Calculated properties

We ran r²SCAN on Zr2Be2C3 (space group R-3m) and found that its shear modulus is 188 GPa and its Young's modulus is 440 GPa.
When a (110) slab of Cu2GaBTe4 (space group I-4) is calculated with r²SCAN+rVV10, the surface energy is 0.50 J/m2.
We ran r²SCAN on HfNiH3 (space group Pnma) and found that its volume is 7.6 Å³/atom.
We ran TASK on chalcopyrite BeSiN2 and found that its theoretical excess of the least direct gap over the band gap in TASK is 0.00 eV.